Au₁₁Ni₆PtSc₁₈ (P31m) by r2SCAN+rVV10 -> density of states within about 0.4 eV of the Fermi level 0.668 states/eV per atom
Ca₄FeO₅ (100) surface (I4/m), d_slab = 7.3 Å by PBEsol -> density of states within about 0.2 eV of the Fermi level 0.362 states/eV per atom, spin polarisation near the Fermi level -99.16 %, largest spin moment on one atom 3.342 μB
Mg9Si5 (P63/m), Sb substituting for Si (site 1 of 3), 1 in 10 by HSE06 -> density of states within about 0.4 eV of the Fermi level 0.174 states/eV per atom
AlHf₂MgNi₄ (P3̄m1) by PBEsol (remark: without LO-TO splitting) -> top optical phonon 367 cm-1
Ag₆InSb (I4/mmm) by r²SCAN -> energy of formation 0.04 eV/atom
ZrIr6Al5 (Cmmm), (010) surface, 12.5 Å film by SCAN+rVV10 -> density of states within about 0.2 eV of the Fermi level 0.541 states/eV per atom
lead(II) sulfide (112̄0) surface (P6₃/mmc), d_slab = 8.1 Å by HSE06 -> calculated band gap 1.51 eV; vs measured: bulk PbS (NaCl type, Fm-3m): band gap = 0.42 eV (300 K, direct)
O₁₄PbSrTi₆ (Pm) by HSE06 (remark: doubtful: it includes the strain energy of another functional's geometry) -> energy of mixing from PbTi3O7 and SrTi3O7 in the P21/m structure -0.912 meV/atom
Cd₂MgTe₄Zn (Cm) by MACE-MPA-0 (machine-learned potential) -> transverse speed of sound in a polycrystal 1.664 km/s, elastic Debye temperature 170.6 K
FePdSb₄ (010) surface (P2₁/c), d_slab = 6.4 Å by WC (remark: doubtful: the cells may differ in a second way, such as a distortion that only some of them made, so their differences needn't come from the stated change) -> work function 4.44 eV
NTi₂Zn MAX phase, substitutional ruthenium on the zinc site (Ru_Zn), 1 out of 8 by r2SCAN+SOC (remark: doubtful: it includes the strain energy of another functional's geometry) -> substitution energy 0.32 eV
SiTaTe (P4/nmm), isolated sheet, 1 ML by MS-PBEl (remark: doubtful: it includes the strain energy of another functional's geometry) -> energy of formation -0.34 eV/atom
MnCu3In4 (I4/mmm) by SevenNet-0 (machine-learned potential) -> bulk modulus 76 GPa
Sr2CoWO6 (I4/m), (100) surface, 5.5 Å film by r²SCAN (remark: not the ground state) -> mean distance to the nearest neighbour 1.912 Å, distance between the film's outermost nuclei 5.386 Å, shortest distance between two atoms 1.737 Å
Cu₂La₂O₅ (P4₂/m), substitutional barium on the lanthanum site (Ba_La), 1 out of 8 by r²SCAN -> substitution energy 3.00 eV
S₆Sn₂V (R3̄), isolated sheet, N = 2 layers by BEEF-vdW (remark: doubtful: the cells may differ in a second way, such as a distortion that only some of them made, so their differences needn't come from the stated change) -> cleavage energy 0.09 J/m2
Hf3Zr2S9Se (P3m1), neutral Se interstitial, 45-atom cell, from the pure elements by r2SCAN+D3(BJ)-ATM (remark: doubtful: it includes the strain energy of another functional's geometry) -> defect formation energy 1.71 eV
ScAlN2 (P4/nmm), (100) surface, 12.3 Å film by HSEsol -> electron affinity 2.72 eV
Ag₂AlGaSSe₃ (P1) by BEEF-vdW (remark: doubtful: it includes the strain energy of another functional's geometry) -> energy of formation -0.56 eV/atom
Sr7In3O2 (P2/m), Zn substituting for In (next to 2 In and 10 Sr), 1 in 6 by PBEsol -> substitution energy 1.08 eV
AgAu₂InSb (P3m1), neutral antimony on the indium site (Sb_In), supercell of 30 atoms by r2SCAN+SOC -> density of states within about 0.4 eV of the Fermi level 0.375 states/eV per atom
MoNb₆Ru (100) surface (I4/mmm), d_slab = 6.8 Å by r²SCAN -> work function 4.51 eV
AgInPd₂Sc₄ (C2/m) by LDA (VWN) -> density of states within about 0.4 eV of the Fermi level 0.834 states/eV per atom
Sc3RhGa2 (P4/mmm) by PET-OMAD-S (machine-learned potential) -> shear modulus (Hill average) 35.28 GPa, Young's modulus (Hill average) 94.31 GPa, elastic constant C11 116.3 GPa, elastic constant C12 98.06 GPa, elastic constant C13 81.06 GPa, elastic constant C33 115.2 GPa